Calculated properties

- SrRuO3/t-PbTiO3 (P4mm)/SrRuO3 (001) junction with SrO-terminated electrodes at zero bias (short circuit), tFE = 17 cation layers, TiO2-terminated, film strain εxx = εyy = -3%, cubic perovskite SrRuO3 strained to the FE lattice, sharp interfaces, single domain, layer index starting at the interface at the tail of P: r²SCAN+rVV10 (remark: not checked against measurements) out-of-plane polar offset Δz(cation–anion) at cation plane 7 0.39 Å, out-of-plane polar offset Δz(cation–anion) at cation plane 8 0.48 Å, out-of-plane polar offset Δz(cation–anion) at cation plane 9 0.39 Å, out-of-plane polar offset Δz(cation–anion) at cation plane 10 0.48 Å, out-of-plane polar offset Δz(cation–anion) at cation plane 11 0.39 Å, out-of-plane polar offset Δz(cation–anion) at cation plane 12 0.48 Å
- SiCl2F2* dissociation to SiCl2F* + F* on Si-terminated IrSi(011) (cell axes ordered b < a < c): r²SCAN+rVV10//rev-vdW-DF2 (remark: not checked against measurements) energy change of the surface reaction, each species adsorbed on its own -1.66 eV
- decomposition of surface-bound SiH3N(CH3)2 to surface-bound N(CH3)2 and SiH3 on silicon-terminated TaSi2(10-12): rev-vdW-DF2 (remark: not checked against measurements) energy change of the surface reaction, each species adsorbed on its own -0.25 eV
- pristine Cu(111), Cr atom (in C5CrO5; bonded to 5 C, and to 2 Cu of the surface) of reacted Cr(CO)6 (split into C5CrO5 (on Cu) and CO (on Cu)), coverage 1.14 × 10¹⁴ cm⁻²: r²SCAN+rVV10 (remark: other products may be lower) Cr-C bond length (min) 1.84 Å, max. Cr-C bond distance 1.92 Å, d(Cr–Cu_surf) 2.57 Å, z coordinate relative to the highest non-hydrogen atom of the slab without adsorbate 2.2 Å
- a-InGaZnO4 model prepared by cooling at 3 K/ps, Zn atom (neighbours O at 1.94, 2.00, 2.01 and 2.16 Å; H at 1.69 Å; nearest metal Zn at 2.90 Å; 1.69 Å from the defect) at interstitial H (charge 0; as H on metal; nearest metals Zn at 1.7 Å, Ga at 2.1 Å, Zn at 2.8 Å, Ga at 3.2 Å and In at 3.4 Å): r2SCAN meta-GGA (remark: a learned potential made the glass; this form is never the stable one in HSE06) s-channel spin population in the atom's projector augmented-wave sphere -0.002 electrons, atomic p spin population (PAW sphere) 0.014 electrons, on-site d spin population (PAW sphere) 0.081 electrons
- amorphous Ga-Zn mixed oxide with a molar Ga-to-Zn ratio of 1:1, O vacancy (charge +1; the missing O was bonded to 1 Ga and 3 Zn; nearest metals Zn at 1.6 Å, Zn at 1.7 Å, Zn at 2.4 Å, Ga at 3.1 Å and Ga at 3.3 Å): r2SCAN meta-GGA (remark: not checked against measurements; a learned potential made the glass; this form is never the stable one in HSE06) square root of the second central moment of the full EPR spectrum due to In, Ga and H hyperfine interactions 2.7 mT, rms width of the whole ESR spectrum from In, Ga and H hyperfine coupling with the dominant nucleus omitted 1.8 mT, spin PR (fraction of the ~160-atom supercell) 0.049
- isolated neutral Ni–Lu atom pair, lowest electronic state found, classical scattering, repulsive part of the potential, vs. center-of-mass energy: scalar-relativistic r²SCAN (remark: not checked against measurements) elastic momentum-transfer cross section Qm at 100 eV 3.90 Å², elastic momentum-transfer cross section Qm at 300 eV 2.58 Å², elastic momentum-transfer cross section Qm at 1000 eV 1.53 Å², elastic momentum-transfer cross section Qm at 3000 eV 0.858 Å²
- initially clean Ru(0001) after adsorption of 4.0 S atoms per nm², 0.76 nm^2 surface supercell: r²SCAN+rVV10 (remark: this method missed its lab check on level shifts) φ 5.17 eV, modification-induced work function change, ΔΦ 0.09 eV